According to WC, Cs2O8IBr (I-4m2) (remark: doubtful: it includes the strain energy of another functional's geometry) has an energy of mixing from CsO4Br and CsO4I in the I41/amd structure of 1.832 meV/atom.